Li2TlAsSe3S [Cm] was studied in PBEsol, where its mean distance from S to its nearest neighbour equals 2.192 Å and its mean distance from Se to its nearest neighbour equals 2.346 Å.